DFT results

Task: estimate the optB88-vdW result for AsBa3Br3P2Sr3 [Cm, #8] (remark: doubtful: it includes the strain energy of another functional's geometry).
Answer: mixing enthalpy with respect to R3m BaSrPBr and R3m BaSrAsBr 0.598 meV per atom